First-principles data

compound, space group, system, theory, result
LiCrPBr, P3m1, "S substituting for Br, 1 in 9", PBEsol, substitutional energy 0.10 eV
WTiNbVO8, "Pm, No. 6", -, PBE, net magnetization 0.19 μ_B/atom
NbIrSi, "Pnma, No. 62", -, revPBE, "near-Fermi-level density of states (DOS, window half-width ≈ 0.4 eV) 0.387 states/eV per atom"
TaWSi4, "Cmmm, No. 65", -, PBE, "near-Fermi-level density of states (DOS, window half-width ≈ 0.2 eV) 0.229 states/eV per atom"